{"compound": "an isolated pair of neutral Ar and Cd atoms", "system": "lowest electronic state found, spin-unrestricted", "method": "scalar-relativistic r2SCAN", "remark": "the basis may hold a barely bound electron too tightly", "⟨S²⟩ value at R = 0.45 Å": 1.00}
{"compound": "amorphous GaZnO_x (Ga/Zn = 2/1)", "system": "O atom (bonded to 1 Ga and 3 Zn at 1.96 to 2.02 Å), melt-quench model no. 2, without defects", "method": "r2SCAN with semicore states", "remark": "such values missed their lab check; a learned potential made the glass", "NQCC C_Q for ¹⁷O [MHz]": 3.29}
{"compound": "methylated amorphous SiO2 with 2.8 × 10¹⁴ Si-CH3/cm² and 1.4 × 10¹⁴ OH/cm² (SiOCH model)", "system": "reaction [C4H12NSi]* + CoCp(CO)2 → [C4H12NSi]Co(C5H5)(CO)* + CO (CoCp(CO)2 = dicarbonyl(cyclopentadienyl)cobalt) at a full inhibitor layer of bis(dimethylamino)dimethylsilane (bound by SiMe2(NMe2)2 + H* → SiC4H12N* + C2H7N; 0.7 per nm²), surface cell area 1.45 nm², p = 10 Pa", "method": "transition-state theory on optB88-vdW//r2SCAN+rVV10", "remark": "not checked against measurements; one patch of a glass that a learned potential made; the slab may have a lower form; with estimated vibrations", "log10 of the net turnover frequency in s⁻¹ at 150 °C, neglecting competing reactions": -14.0, "log10 of the net turnover frequency in s⁻¹ at 250 °C, neglecting competing reactions": -11.5, "log10 of the net turnover frequency in s⁻¹ at 350 °C, neglecting competing reactions": -9.8}
{"compound": "low-density amorphous InGaZnO4 (4.75 g/cm³)", "system": "Zn atom (neighbours O at 2.01, 2.04, 2.10 and 2.10 Å; H at 1.84 and 2.00 Å; nearest metal In at 2.97 Å; 1.84 Å from the defect) at an O vacancy holding two H (charge 0; as two H on metals; the missing O was bonded to 2 In, 1 Ga and 1 Zn; nearest metals Zn at 2.0 Å, Ga at 2.4 Å, In at 2.5 Å, In at 2.5 Å and Ga at 3.3 Å)", "method": "LAK on r2SCAN geometries", "remark": "such values missed their lab check; a learned potential made the glass; the sign means little, as η is near 1", "⁶⁷Zn NQCC (C_Q) [MHz]": 8.8, "asymmetry parameter η of the electric field gradient tensor": 0.93}
{"compound": "breaking of the silicon–germanium bond of Si(OSiH3)2(GeH3)-GeH3, a cluster mimicking SiGe covered by its native oxide, by the HF2⁻ ion in water", "system": "3 additional explicit H₂O, etchant at 1 mol L⁻¹, associative reaction path", "method": "ωB97M-V/SMD//B3LYP-D4", "remark": "this method missed its lab check; the change with temperature is unreliable; ωB97M-V's barriers for Ge and SiGe are far above those from measured etch rates", "ΔG‡(80 °C, largest rise from reactants or any earlier minimum) [kJ mol⁻¹]": 60.5, "log10 of the Eyring rate constant per bond (s⁻¹) at 80 °C and 1 M etchant": 3.9}
{"compound": "amorphous In-Ga-Zn oxide (In:Ga:Zn = 3:1:1)", "system": "In atom (bonded to 6 O at 2.09 to 2.31 Å), defect-free, quenched sample 4", "method": "r2SCAN with semicore states", "remark": "such values missed their lab check, which had only other elements; a learned potential made the glass; the sign means little, as η is near 1", "C_Q (e²qQ/h) of ¹¹⁵In [MHz]": 202}
{"compound": "clean Si-Co-Si trilayer-terminated CoSi2(111)", "system": "C atom (bonded to 3 H and C) of intact adsorbed EtSH, adsorbate coverage of 0.91 per nm²", "method": "r2SCAN ΔSCF on r2SCAN+rVV10 geometries", "remark": "its lab check passed, but had no case like this; the hole is probably overscreened in this small cell; a charge-transfer final state, so the main line may lie higher", "C 1s BE (vs. E_F, one-point calibration to experiment) [eV]": 285.31}
{"compound": "CuAu-I ordered In0.5Ga0.5As", "system": "interstitial H atom adjacent to C replacing As (H_i–C_As), ordered alloy, lowest-energy configuration for each charge state", "method": "HSE", "remark": "not checked against measurements", "ΔE_f (q = 0) at a hydrostatic volume change ΔV/V_0 = -1.5% [meV]": -65, "ΔE_f (q = 0) at a hydrostatic volume change ΔV/V_0 = +1.5% [meV]": 59, "change in defect formation energy at -2% biaxial strain in the (001) plane for charge state 0 [meV]": -58, "change in defect formation energy at +2% biaxial strain in the (001) plane for charge state 0 [meV]": 32, "formation energy at -1% strain under uniaxial stress along [100] (tetragonal axes) relative to the unstrained crystal, charge state 0, energetically most favourable orientation [meV]": -40, "formation energy at +1% strain under uniaxial stress along [100] (tetragonal axes) relative to the unstrained crystal, charge state 0, energetically most favourable orientation [meV]": -22}
{"compound": "a-HfO2 with an OH site density of 6.7 sites/nm²", "system": "reaction O-H* + HfCpCl3 → O-Hf(C5H5)Cl2* + HCl (HfCpCl3 = trichloro(cyclopentadienyl)hafnium) at a full inhibitor layer of bis(dimethylamino)dimethylsilane (bound by SiMe2(NMe2)2 + H* → SiC4H12N* + C2H7N; 1.7 per nm²), surface cell area 1.19 nm², p = 10 Pa", "method": "transition-state theory on HSE06-D3(BJ)//r2SCAN+rVV10", "remark": "not checked against measurements; from a constrained structure, not a true saddle; one patch of a glass that a learned potential made; with estimated vibrations", "Arrhenius activation energy at 250 °C, relative to the adsorbed state [eV]": 0.13, "log10(k/s⁻¹) from the adsorbed state at 250 °C": 9.8, "log10 of the reactive sticking probability at 250 °C": -9.7}
{"compound": "Si substituting for Co at the coincidence interface of B20 CoSi(001) with bcc Ta(110)", "system": "1 antisite/1.15 nm², supercell matching 6:15 surface cells, rotation θ = 1°, ε(Ta) = 2.7%, -3.2%", "method": "r²SCAN", "remark": "not checked against measurements; an idealized interface, with no sites tried inside the Ta; the host has moments that may be an artifact; the interface was relaxed in a higher electronic state; the conductor would break within itself first", "ΔE_seg (free surface) for an antisite atom moving from a bulk CoSi substitutional site onto the CoSi fracture surface, negative if bound [eV]": -2.49}
{"compound": "a single Si adatom on bare TiN(111), ending in Ti", "method": "RPBE", "remark": "not checked against measurements; the program warned about an electronic state; the slab's magnetism may be an artefact", "E_ad, free-atom reference (negative for exothermic adsorption) [eV]": -4.743}
{"compound": "amorphous InZnO_x (In/Zn = 1/5)", "system": "O atom (bonded to 1 In and 3 Zn; 3.92 Å from the defect) at interstitial H (charge -1; as H on metal; nearest metals Zn at 1.6 Å, Zn at 1.9 Å, Zn at 2.4 Å, Zn at 2.4 Å and Zn at 2.9 Å)", "method": "r²SCAN", "remark": "not checked against measurements; a learned potential made the glass; usually not the lowest form at this charge; without the cell's charged background, about 0.2 eV higher per unit of positive charge; with the core hole its sign may differ", "O 1s XPS binding energy shift (initial-state approximation) referenced to the mean of all O sites in the defect-free film [eV]": -0.19, "initial-state chemical shift of the O 1s XPS binding energy from the same atom's defect-free value [eV]": -0.03}
{"compound": "Ni3Al", "space_group": "Pm-3m", "system": "interstitial Cl, under 1 bar each of HCl and H2, if no compound forms", "method": "PBEsol on rescaled r2SCAN geometries", "remark": "not checked against measurements; run without spin, though r2SCAN would give the crystal moments; the small cell strains the interstitial, raising its energy", "log₁₀ solubility of Cl (Cl/host atomic ratio) at 100 °C": -66.0, "log₁₀ solubility of Cl (Cl/host atomic ratio) at 400 °C": -38.8, "log₁₀ solubility of Cl (Cl/host atomic ratio) at 800 °C": -26.1}
{"compound": "4H-SiC", "system": "interstitial W atom (W_i), net spin moment: 0 μB for charge +4, 1 μB for charge +3", "method": "HISS + one-dimensional multiphonon theory with HSE06 coupling", "remark": "an unsure charge correction; the repulsion is overstated; such values missed their lab check badly, and real capture can be far faster", "σ_p (direct multiphonon, 300 K, q = +3) [cm²]": 6.5e-23}
{"compound": "one Ru atom coadsorbed with 0.25 monolayer of N on Co(0001)", "method": "RPBE", "remark": "the added element's arrangement is assumed", "shortest distance to an N atom at the transition state of the lowest-barrier hop [Å]": 1.81, "height above the topmost atom of the clean surface at the saddle point of the lowest-barrier hop [Å]": 0.89, "net atomic charge from Bader analysis at the saddle of the easiest hop [e]": 0.30, "magnitude of the adatom's Hirshfeld magnetic moment (spin only) at the easiest hop's transition state [μ_B]": 0.85}
{"compound": "Pca21-phase Hf0.5Zr0.5O2 with scandium on 6.25% of its cation sites, 1.56% of its O sites vacant to compensate and a further 1.56% vacant without compensation", "system": "fully relaxed, single Hf15Zr15Sc2O62 SQS", "method": "HSE", "remark": "not checked against measurements", "B_VRH [GPa]": 207, "shear modulus (Voigt–Reuss–Hill average) [GPa]": 104}